Q: What does r2SCAN (VASP) give for interstitial hydrogen at an intrinsic stacking fault on the (111) plane of C (space group Fd-3m) (charge +1) (remark: not checked against measurements; a relaxation didn't converge)?
A: The segregation energy for the most stable site in the planar fault, with negative values meaning binding is -0.194 eV.